Within MACE-MPA-0 (machine-learned potential), FeSi2 (Fm-3m) (+1.5% biaxial strain in the (111) plane, other dimensions held) is found to have a strain-induced change in total energy of 5.772 meV per atom and an avg. in-plane stress (+ = tension) of 4.571 GPa.